gas-phase dissociative electron attachment e⁻ + GeMe3I → GeMe3⁻ + I; CCSD(T)//ωB97X-D3(BJ) (remark: not checked against measurements); thermodynamic threshold energy at 0 K 1.90 eV
gas-phase dissociative ionization e⁻ + SiCl3(NMe2) → SiCl2(NMe2)⁺ + Cl + 2 e⁻; ωB97M-V//ωB97X-D3(BJ) (remark: not checked against measurements); thermodynamic threshold energy at 0 K 11.36 eV
Sn_Hf in free-standing monolayer 1T-HfSe2; r²SCAN+rVV10 (remark: such values missed their lab check); (1-/0) level relative to the valence band maximum 0.75 eV; (1-/0) level's depth below the conduction band minimum 0.20 eV; vacuum-referenced (0/-1) charge transition level -5.15 eV; (2-/1-) level relative to the valence band maximum 1.11 eV; (2-/1-) level's depth below the conduction band minimum -0.16 eV; vacuum-referenced (-1/-2) charge transition level -4.79 eV
Li2AgSn (F-43m, no. 216); HSE06 hybrid DFT (remark: not checked against measurements); spin-summed Fermi surface area 25.1 Å⁻²; ⟨vF⟩ 11.8 ×10⁵ m/s; N(EF) 0.237 states/(eV atom)
hydroxylated monoclinic HfO2(-111), with 2.3 terminal OH and 2.3 bridging OH per nm², C atom (bonded to 3 H and C; one of 6 alike) of intact adsorbed SiH2(NHtBu)2, coverage 0.76 per nm²; r²SCAN ΔSCF on r²SCAN+rVV10 geometries (remark: not checked against measurements); core-level C 1s binding-energy shift (relative to C bonded to 3 H and C in gaseous SiH2(NHtBu)2) -0.75 eV; initial-state part of the C 1s shift (relative to C bonded to 3 H and C in gaseous SiH2(NHtBu)2) 0.37 eV; final-state (screening) part of the C 1s shift (relative to C bonded to 3 H and C in gaseous SiH2(NHtBu)2) -1.12 eV
4H-silicon carbide (P6_3mc, no. 186), O_{C}–As_{Si} center, ground-state configuration in each charge state; HSE06 hybrid DFT (remark: the pair may not be bound; not checked against measurements); lowest eigenvalue of the elastic dipole tensor in charge state +3, with the Fermi level at the VBM (positive for lattice expansion) -3.1 eV; intermediate principal double-force moment of the defect (elastic dipole, positive = expansive), charge +3, Fermi level at the top of the valence band 5.3 eV; largest principal value of the elastic dipole tensor in charge state +3 with the Fermi level at the VBM (positive for lattice expansion) 5.3 eV
(101)-oriented α-cristobalite SiO2 with 4.9 single surface silanol groups per square nanometer, etch step (*O)2SiF2 + PF5(g) → (*O)SiF3 + *OPF4 (PF5 breaking the Si-O back bond; once the site has reacted with 1 HF), cell area 1.63 nm²; rev-vdW-DF2//r²SCAN+rVV10 (remark: not checked against measurements); E_ads of the reactant (negative if bound) -0.25 eV; ΔE_rxn from isolated reactants to product 0.46 eV; reaction energy from separated reactants to product at the most favorable site found 0.29 eV
formation of NHN* and H* from NHNH* on the Mo/N-terminated β-Mo2N(001) slab; r²SCAN+rVV10//rev-vdW-DF2 (remark: not checked against measurements); reaction energy E_rxn, non-interacting separate adsorbates -0.05 eV
N dangling bond with three Ga back bonds close to the interface of Si3N4 on (1-100) GaN, 1.0 Å into the GaN from interface 2, total charge 0, reaction: N• + H2 → N-H + H; RPBE (remark: one path at one site in one model; the start was held apart, and is no minimum; a doubtful saddle; no saddle lies above both ends; more than one step, with one saddle converged; not checked against measurements); forward barrier height 0.00 eV
amorphous SiO2 MIM capacitor with Pt(111) electrodes, O atom (bonded to 2 Si at 1.62 to 1.64 Å with an angle of 132°; 3.7 Å into the amorphous SiO2 from the electrode's outer plane) in a stack; PBEsol ΔSCF on r²SCAN geometries (remark: atoms' shifts narrowly missed their lab check; one small model of the interface; the stack has a lower, rebuilt form; the shift's zero is unsure by a few tenths of an eV); O 1s binding energy shift relative to the average in amorphous SiO2 at 3 to 5.5 Å from the metal -0.42 eV; initial-state component of the O 1s BE shift (vs. mean BE 3–5.5 Å from the metal in a-SiO2) -0.13 eV; O 1s binding-energy shift due to final-state effects (reference: average line in amorphous SiO2, 3 to 5.5 Å from the metal) -0.29 eV
clean tungsten (110) surface, reaction MoF6 → MoF5* + F* at a full inhibitor layer of pyridine (bound by pyridine → C5H4N* + ½ H2; 4.7 per nm²), less one molecule per cell,, surface cell area 1.48 nm²; rev-vdW-DF2//r²SCAN+rVV10 (remark: not checked against measurements; the inhibitors move aside, over an unknown barrier); reaction energy from the separated reactants to the adsorbed products -2.95 eV
SiHOC(CH3)(CHC(CH3)(O))* → acac* + SiH* on the Si-terminated CoSi2(111) surface, acac: acetylacetonate; RPBE//rev-vdW-DF2 (remark: not checked against measurements); reaction energy E_rxn, non-interacting separate adsorbates -0.19 eV
gas-phase dissociative ionization e⁻ + Mo(NtBu)(NMe2) → Mo(NMe2)⁺ + NtBu + 2 e⁻; r²SCAN-D4//ωB97X-D3(BJ) (remark: not checked against measurements); thermodynamic threshold energy at 0 K 10.68 eV
Cl-covered Ir(111) (1.0 Cl atoms per nm² on the terrace), etch step *IrCl3 + *Cl → IrCl4(g) (the Ir is an adatom, and takes Cl from the terrace), 1.02 nm² supercell; transition-state theory on r²SCAN+rVV10 (remark: not checked against measurements; the products lie above the transition state); log10(k/s⁻¹) for barrier crossing at 25 °C 2.9; log10(k/s⁻¹) for barrier crossing at 250 °C 7.1; log10(k/s⁻¹) for barrier crossing at 600 °C 9.4
bare TiN(100), reaction HfCp(NMe2)3 → C11H22HfN3* + H* (by C-H scission, with the H going to the surface's N; HfCp(NMe2)3 = (cyclopentadienyl)tris(dimethylamido)hafnium), 1.16 nm² cell; r²SCAN+rVV10 (remark: not checked against measurements); reaction energy with the products still adsorbed and the surface annealed, referenced to the separated reactants -1.15 eV
InGaZnO4 in a low-density amorphous state at 4.75 g/cm³, O atom (neighbours Zn at 1.94 Å (which has 4 O), In at 2.05 Å (4 O), In at 2.14 Å (5 O); 2.69 Å from the defect) at an O vacancy holding one H (charge +1; as H on metal; the missing O was bonded to 3 In; nearest metals In at 2.0 Å, In at 2.2 Å, In at 2.3 Å, Ga at 3.2 Å and Zn at 3.6 Å); LAK on r²SCAN geometries (remark: such values missed their lab check; a learned potential made the glass); NQCC C_Q for ¹⁷O 5.17 MHz; quadrupole asymmetry parameter η 0.46
homogeneous gas-phase conversion of Ir(acac)(CO)2 and BCl3 into IrCl(CO)2 and BCl2OC(CH3)(CHC(CH3)(O)) by exchange of ligands, acac: acetylacetonate; PBE0-D3(BJ)//ωB97X-D3(BJ) (remark: not checked against measurements); relative enthalpy ΔH of the singlet TS in step 1 of 2 at 298 K (separated reactants as zero) -1.0 kJ/mol
a-Al2O3 (7.2 OH/nm²), tricarbonyl(cycloheptatriene)molybdenum adsorbed on a full inhibitor layer of butylphosphonic acid (bound by BuPO3H2 + OH* → PC4H10O3* + H2O; 5.4 per nm²), less one molecule per cell,, surface cell area 1.11 nm²; r²SCAN+rVV10 (remark: not checked against measurements; one patch of a glass that a learned potential made; the reference layer relaxed to a lower form; the slab has a lower form); non-dissociative adsorption energy (negative if bound) -0.76 eV
the gas-phase ion-pair formation e⁻ + Ru(acac)(CO)2 → Ru(CO)2⁺ + acac⁻ + e⁻, acac: acetylacetonato; ωB97M-V//ωB97X-D3(BJ) (remark: not checked against measurements); thermodynamic threshold energy at 0 K 8.90 eV
gas-phase dissociative electron attachment e⁻ + SiF3(NMe2) → SiF3 + NMe2⁻; PBE0-D3(BJ)//ωB97X-D3(BJ) (remark: not checked against measurements); thermodynamic threshold energy at 0 K 3.91 eV
transition state for SiCl(CH3)3 + Si(OH)(CH3)(OSiH3)2 → Si(CH3)(OSiH3)2(OSi(CH3)3) + HCl in the gas phase, singlet path; second reactant: a molecular model of a silanol beside a methyl; surface modeled: a low-k organosilicate; ωB97X-D3(BJ); absolute value of the imaginary frequency 156 cm⁻¹; Σq_Hirshfeld (atoms of reactant 1) -0.15 e
(0001) surface of β-Si3N4 bearing 6.0 NH2 and 6.0 NH per square nanometer, band of the rock of CH3 bonded to N (mixed with the rock of CH3 bonded to C; the lower in wavenumber of 2 such; 5 modes per cell) at the reacting site after the step N-H* + Hf(NEtMe)4 → N-Hf(NEtMe)3* + HNEtMe, 1.5 nm² surface cell; r²SCAN+rVV10 (remark: such values missed their lab check in r2SCAN+rVV10; the product may have lower forms); lowest harmonic frequency in the band 1095 cm⁻¹; harmonic vibrational frequency of the band's highest mode 1130 cm⁻¹
Pt(001)/P4mm-PbTiO3(001)/Pt(001) junction in short circuit, 17 cation planes thick, ending in PbO, fcc Pt strained to fit the film, single domain, with Ba in place of all the outermost cations at its top interface, polarized away from the top interface; r²SCAN+rVV10 (remark: not checked against measurements); mean out-of-plane polar cation–anion displacement δz in the bulk crystal 0.41 Å
wurtzite ZnO (P63mc), S on O's site, neutral, 1e20 defects/cm³; r²SCAN + T-matrix and Boltzmann transport (remark: this method missed its lab check); average defect scattering rate of 1.5 THz phonons from the force-constant difference alone 0.93 ns⁻¹; average defect scattering rate of 2 THz phonons from the force-constant difference alone 5.3 ns⁻¹; average defect scattering rate of 3 THz phonons from the force-constant difference alone 32 ns⁻¹; average defect scattering rate of 4 THz phonons from the force-constant difference alone 25 ns⁻¹